Compound & System & Theory & Remark & Bond length Co-H [Å] & Shortest bond length Co-Co [Å] & Longest bond length Co-Co [Å] \\
\hline
bare Co(0001) & surface Co atom (bonded to H and 9 Co; level with the adsorbate-free surface's top heavy atom; one of 2 alike) beside the adsorbed product of the step B2H6 → H* + B2H5* (B2H6 dissociates at its B-H bond), coverage 1.19 per nm² & r2SCAN+rVV10 & the product may have lower forms & 1.74 & 2.41 & 2.48 \\